Computed values

DFT (r2SCAN) run on Mg3Se2S (Cmc2_1, orthorhombic) finished: calculated Eg^dir = 3.57 eV
HSE06+D3 run on CdSbS2Cl (Pnma, orthorhombic) finished: net magnetization = 0.0 μB/atom
Meep, on r2SCAN run on HfGe2 (Cmcm, orthorhombic), gap: HSE06 finished: best focus (BF) difference between two pitches on the photomask = 9.9 nm, dense-line contrast of the mask = 90.8 %
DFT (r2SCAN) run on Be2SnSiP4 (I-4, tetragonal) finished: r2SCAN-BTE κl ∥ a at 300 K = 46.24 W/m-K, phonon thermal conductivity along b at 300 K from r²SCAN Boltzmann transport calculations = 46.24 W/m-K, c-axis lattice thermal conductivity at 300 K from the Boltzmann transport equation with r2SCAN = 36.88 W/m-K, phonon mean-free-path at a normalised accumulated thermal conductivity of 0.5 at 300 K (Peierls–Boltzmann equation, r²SCAN) = 511.4 nm, direction-averaged phonon thermal conductivity of the isotopically pure crystal at 300 K from the Boltzmann transport equation with r2SCAN = 47.48 W/m-K, four-phonon contribution to the total scattering rate of heat-carrying phonons at 300 K (BTE, r2SCAN) = 4.7 %
DFT (r2SCAN) run on LiV2F7 (C2/c) finished: atomic volume = 11 A^3/atom
DFT (r2SCAN) run on Hf2TaB6 (P6/mmm), (10-13) surface finished: electron work function = 4.3 eV
hybrid DFT (HSE06) run on Y2SiS (I4_1/amd, tetragonal) finished: calculated E_gap = 0.0 eV
DFT (r2SCAN) run on clinohedrite (CaZnSiO4·H2O) finished: r2SCAN-BTE κl ∥ a at 300 K = 4.68 W/m-K, phonon thermal conductivity along b at 300 K from r²SCAN Boltzmann transport calculations = 3.60 W/m-K, c-axis lattice thermal conductivity at 300 K from the Boltzmann transport equation with r2SCAN = 4.96 W/m-K, phonon mean-free-path at a normalised accumulated thermal conductivity of 0.5 at 300 K (Peierls–Boltzmann equation, r²SCAN) = 41.0 nm, direction-averaged phonon thermal conductivity of the isotopically pure crystal at 300 K from the Boltzmann transport equation with r2SCAN = 4.46 W/m-K, four-phonon contribution to the total scattering rate of heat-carrying phonons at 300 K (BTE, r2SCAN) = 8.0 %